Simulation summary

Q: What does r2SCAN+D3(BJ) give for a sheet of MgZnBi in C2/m (2 layers)?
A: The density of electronic states g(E) within roughly 0.2 eV on either side of the Fermi level is 0.189 states/eV per atom.